With r2SCAN with HSE06 band edges, we obtain for ruthenium in an interstitial position (Ru_i) in fluorite cerium(IV) oxide (in the growth that favours it most) (remark: further charges may be stable) an E_f(q = +4, E_F = E_VBM) of -6.20 eV, an E_f(q = +3, E_F = E_VBM) of -4.17 eV and an E_f(q = +2, E_F = E_VBM) of -1.96 eV.
With r2SCAN meta-GGA, we obtain for the (100) surface of BaSrAg2 (space group Amm2) (ending in half a plane of SrAg over BaAg) a Δz of surface Sr (positive away from the slab center) of -0.08 angstrom and a Δz of surface Ag (positive away from the slab center) of -0.01 angstrom.